Simulation summary

At the r2SCAN+rVV10 level, the reaction Zr(NMe2)4 → Zr(NMe2)3* + NMe2* (Zr(NMe2)4 = tetrakis(dimethylamido)zirconium) on clean Ru(0001) (1.01 nm² cell) (remark: this method missed its lab check on barriers; crowded by its periodic images) shows an activation energy from the adsorbed state of 0.75 eV and a transition-state level, with the zero of energy at the separated reactants of -3.35 eV.
According to hybrid DFT (HSE06), the Li–W complex (Li_Zn–W_In) in indium gallium zinc oxide in #10 (with its cations ordered, in its lowest form at each charge) (remark: not checked against measurements) has a formation enthalpy change ΔHf of the defect (q = +2, EF = E_VBM) at -1.5% hydrostatic volumetric strain of 79 meV, a formation enthalpy change ΔHf of the defect (q = +2, EF = E_VBM) at +1.5% hydrostatic volumetric strain of -95 meV, a strain-induced shift in formation energy under -2% in-plane biaxial strain on (001), q = +2, EF = E_VBM of -490 meV, a formation energy relative to the unstrained crystal at -1% strain under [100] uniaxial stress, charge +2, Fermi energy at the valence band edge of -2 meV and a formation energy relative to the unstrained crystal at +1% strain under [100] uniaxial stress, charge +2, Fermi energy at the valence band edge of -14 meV.
According to DFT (LDA), tetragonal (P42/nmc) ZrO2 with Ti on 6.25% of the cation sites (stress-free, one quasi-random Zr30Ti2O64 cell) (remark: the same calculation in r2SCAN+rVV10 missed its lab check) has an energy referenced to the polar Pca21 structure of 7.2 meV per formula unit.
According to HSE06 (partly with r2SCAN force constants) + T-matrix and Boltzmann transport, interstitial Cu (Cu_i) in indium(III) phosphide (charge +1, no free-carrier scattering, 1e20 defects/cm³) (remark: the same calculation in r2SCAN missed its lab check on dopants that give free carriers; the defect's scattering is probably a little low; rough, as it relaxed to another structure than r2SCAN's; that move may be an artifact of one k-point) has a lattice thermal conductivity suppression (1 − κL/κL,0) at 300 K of 61 % and an extra thermal resistivity at T = 300 K of 22 m K/kW.
According to PBEsol on HSE06 geometries, interstitial Co (Co_i) in gallium(III) nitride (charge +2, spin 3/2, about C3v symmetry, nucleus: N with 4 Ga at 1.98 to 2.00 Å, 2.41 Å from the atom with the most spin, mean of 3 alike) has an isotropic hyperfine parameter A_iso of ¹⁴N of 5.37 MHz, a nitrogen-14 anisotropic hyperfine parameter (A∥ − a)/2 of 1.36 MHz, a ¹⁴N NQCC of -0.65 MHz and a Voronoi spin population of the atom of 0.065 electrons.
At the r2SCAN+rVV10 level, Zr-doped polar orthorhombic HfO2 (Pca2₁) with Zr on 75% of cation sites (stress-free, one quasi-random Zr24Hf8O64 cell, uniform polarization reversal through the tetragonal structure) (remark: not checked against measurements) shows a ΔEsw (switching barrier) of 51.6 meV per formula unit, a ΔE between final and initial polarization states, E_final − E_initial, with dopants kept on their original sites of 0.0 meV per formula unit and a half of the polarisation reversal 2P_s along the c-axis of 53.7 μC/cm2.
According to ωB97M-V//r2SCAN+rVV10, acetone adsorbed on amorphous SiO2 with 4.1 OH per nm² (coverage 0.69 per nm², intact) (remark: the same calculation in r2SCAN+rVV10 missed its lab check; one small patch, and a learned potential made the glass; the surface is metastable, as it has a lower form; at best metastable, as a reacted form is lower in r2SCAN+rVV10) has a ΔE_ads (negative means binding) of -1.14 eV.
According to RPBE//r2SCAN+rVV10, the reaction iPrOH → C3H7O* + H* (by C-H scission; iPrOH = isopropanol) on clean Cu(111) (0.88 nm² cell) (remark: r2SCAN+rVV10 missed its lab check on barriers; a structure isn't fully relaxed) has an activation energy from the adsorbed state of 1.50 eV and a transition-state level, with the zero of energy at the separated reactants of 1.73 eV.
At the DFT (r2SCAN) level, zinc- and hafnium-codoped wurtzite AlN, with 8.33% and 8.33% of cation sites occupied, respectively (stress-free, one quasi-random Al40Zn4Hf4N48 cell, single domain) (remark: the same calculation in r2SCAN+rVV10 missed its lab check) shows a d33 of 7.3 pm/V, a d31 of -2.9 pm/V, a d15 of -2.7 pm/V and a clamped-film piezoelectric coefficient d33,f along c of 5.24 pm/V.
At the scalar-relativistic MP2 level, the neon–magnesium neutral-atom pair in isolation (lowest electronic state found, relative to the separate atoms) (remark: not checked against measurements) shows an interatomic potential energy U(r) at r = 0.35 Å of 842.0 eV, an interatomic potential energy U(r) at r = 0.4 Å of 595.0 eV, an interatomic potential energy U(r) at r = 0.45 Å of 433.3 eV, an interatomic potential energy U(r) at r = 0.5 Å of 325.2 eV, an interatomic potential energy U(r) at r = 0.6 Å of 200.9 eV and an interatomic potential energy U(r) at r = 0.7 Å of 139.4 eV.
According to r2SCAN + harmonic transition-state theory, oxygen vacancy (V_O) close to the interface between amorphous Al2O3 and amorphous InGaZnO4 (1.6 Å into the amorphous InGaZnO4 from interface 2, total charge +1, reaction: H in the O vacancy → the vacancy + H on a nearby anion) (remark: one path at one site in one model; only H's modes are counted; no tunnelling; not checked against measurements) has a forward-rate isotope ratio, H over D, at T = 125 °C of 1.8 and a forward-rate isotope ratio, H over D, at T = 400 °C of 1.6.
According to rev-vdW-DF2, Mo in place of one Si atom 2.5 Å below the Si-terminated tetragonal WSi2(112) surface has a Mo z-coordinate relative to the top atoms of the clean slab (positive towards vacuum) of -2.41 Å, a Mo displacement from the ideal lattice site of 0.44 Å, a d_min(Mo–Si) of 2.53 Å, a d_min(Mo–W) of 2.53 Å, an AIM atomic charge q_Mo of 0.30 e and a largest atomic displacement in the host lattice of 0.53 Å.